{"formula": "ZrTi2N3", "sg": "Immm", "xc": "PET-MAD-S 1.6 (machine-learned potential)", "formation energy [eV per atom]": -1.9}
{"formula": "CsTiBr3 (cesium titanium bromide)", "sg": "#194", "xc": "GGA-PBE", "remark": "doubtful: it includes the strain energy of another functional's geometry", "formation energy [eV per atom]": -1.5}
{"formula": "Ta4Nb4CP7", "sg": "#44", "xc": "PET-OMat-S (machine-learned potential)", "formation energy [eV per atom]": -0.8}
{"formula": "α-quartz SiO2", "sg": "P3221", "expt.": "formation enthalpy = -911 kJ/mol (α-quartz, 298 K)", "xc": "DFT-LDA", "remark": "doubtful: it includes the strain energy of another functional's geometry", "formation energy [eV per atom]": -3.2}
{"formula": "Cs6Cu2SO", "sg": "#164", "xc": "SevenNet-l3i5 (machine-learned potential)", "formation energy [eV per atom]": -0.3}
{"formula": "RuCo2Ni2 intermetallic", "sg": "#166", "xc": "AM05", "remark": "doubtful: it includes the strain energy of another functional's geometry", "formation energy [eV per atom]": 0.1}
{"formula": "InGa2Al3As3P3", "sg": "#1", "xc": "WC", "remark": "doubtful: it includes the strain energy of another functional's geometry", "formation energy [eV per atom]": -0.4}
{"formula": "AgInSe2 (silver indium selenide)", "sg": "#129", "expt.": "AgInSe2 (I-42d): formation enthalpy = -241.8 kJ/mol, or -0.6265 eV/atom", "xc": "GGA-PBEsol", "formation energy [eV per atom]": -0.3}
{"formula": "RuNiCu2Al4", "sg": "Cmmm", "xc": "PET-OMat-S (machine-learned potential)", "formation energy [eV per atom]": -0.5}
{"formula": "HfZrN2 (hafnium zirconium nitride)", "sg": "#164", "xc": "rSCAN", "remark": "doubtful: it includes the strain energy of another functional's geometry", "formation energy [eV per atom]": -2.0}
{"formula": "SnGeS2Se2", "sg": "#6", "xc": "MACE-MPA-0+D3(BJ) (machine-learned potential)", "formation energy [eV per atom]": -0.3}
{"formula": "ZrTaWMoAl12", "sg": "#25", "xc": "LAK", "remark": "doubtful: it includes the strain energy of another functional's geometry", "formation energy [eV per atom]": -0.3}
{"formula": "InS (indium sulfide)", "sg": "#194", "case": "two-dimensional crystal, layer count 1", "xc": "PBE+D3(BJ)", "formation energy [eV per atom]": -0.5}
{"formula": "Hf4Ti3N7", "sg": "R-3m", "xc": "r²SCAN", "formation energy [eV per atom]": -1.9}
{"formula": "Pd4Sb4TeSe3", "sg": "#146", "xc": "r²SCAN", "formation energy [eV per atom]": -0.4}
{"formula": "PtPdSi2 (platinum palladium silicide)", "sg": "#31", "xc": "GGA-PBE", "remark": "doubtful: it includes the strain energy of another functional's geometry", "formation energy [eV per atom]": -0.6}